{"compound": "bare Ni(111) surface", "system": "band of the symmetric Ni-Cl stretch of Cl bonded to three Ni (mixed with the motion of the slab's own bonds; one mode per cell) at the reacting site after the step MoO2Cl2 → MoO2Cl* + Cl*, 0.8 nm² per periodic cell", "method": "rev-vdW-DF2", "remark": "such values missed their lab check in r2SCAN+rVV10; the product may have lower forms", "harmonic vibrational wavenumber ν̃ [cm⁻¹]": 307}
{"compound": "second saddle point on the aqueous OH⁻ cleavage path of the Si-Si bond of SiH2(SiH3)-SiH3 (cluster model of silicon)", "system": "2 further explicit waters, etchant at 1 mol/L, associative path; at this point: Si-Si breaks", "method": "ωB97M-V/SMD//B3LYP-D4", "Wiberg bond order between the central Si and the leaving Si": 0.53, "IAO charge on the central Si atom [e]": 0.65, "IAO charge on the leaving Si [e]": -0.02}